the gas-phase dissociation GeH(NH2)2 → Ge(NH2)2 + H was studied in ωB97M-V//ωB97X-D3(BJ) (remark: not checked against measurements), where its bond dissociation energy at 0 K equals 1.11 eV.
Within B2GP-PLYP-D3(BJ)//ωB97X-D3(BJ), the gas-phase dissociation InMe2(Me-amd) → InMe(Me-amd) + CH3 (Me-amd: N,N'-dimethylacetamidinato) (remark: not checked against measurements) is found to have a bond dissociation energy at 0 K of 2.73 eV.
Within CCSD(T)//ωB97X-D3(BJ), the dissociation of gaseous In(OAc) into In and OAc (remark: not checked against measurements) is found to have a bond dissociation energy at 0 K of 4.44 eV.
the gas-phase dissociation OsBr → Os + Br was studied in B2GP-PLYP-D3(BJ)//ωB97X-D3(BJ) (remark: not checked against measurements; includes a large, rough spin-orbit shift), where its bond dissociation energy at 0 K equals 3.02 eV.
the unimolecular decomposition of PH2F(g) to PH2(g) and F(g) was studied in r2SCAN-D4//ωB97X-D3(BJ) (remark: not checked against measurements), where its bond dissociation energy at 0 K equals 4.60 eV.
Within r2SCAN-D4//ωB97X-D3(BJ), the reaction CF3CH2CHF2(g) → CHF2CH2(g) + CF3(g) (parent molecule: 1,1,1,3,3-pentafluoropropane) (remark: not checked against measurements) is found to have a bond dissociation energy at 0 K of 3.87 eV.
Within ωB97M-V//ωB97X-D3(BJ), the unimolecular decomposition of MoSF3(g) to MoF3(g) and S(g) (remark: not checked against measurements) is found to have a bond dissociation energy at 0 K of 3.62 eV.
the gas-phase dissociation ZrH2F → ZrHF + H was studied in B2GP-PLYP-D3(BJ)//ωB97X-D3(BJ) (remark: not checked against measurements), where its bond dissociation energy at 0 K equals 3.11 eV.
the gas-phase dissociation InMe2(OAc) → InMe2 + OAc was studied in PBE0-D3(BJ)//ωB97X-D3(BJ) (remark: not checked against measurements), where its bond dissociation energy at 0 K equals 4.34 eV.
the gas-phase dissociation ScH2 → ScH + H was studied in B2GP-PLYP-D3(BJ)//ωB97X-D3(BJ) (remark: not checked against measurements; a ground state's spin is unsure), where its bond dissociation energy at 0 K equals 2.72 eV.
Within B2GP-PLYP-D3(BJ)//ωB97X-D3(BJ), the gas-phase dissociation SnH2(OMe)2 → SnH2(OMe) + OCH3 (remark: not checked against measurements) is found to have a bond dissociation energy at 0 K of 3.37 eV.
the unimolecular decomposition of SOF2(g) to SF2(g) and O(g) was studied in B2GP-PLYP-D3(BJ)//ωB97X-D3(BJ) (remark: not checked against measurements), where its bond dissociation energy at 0 K equals 5.46 eV.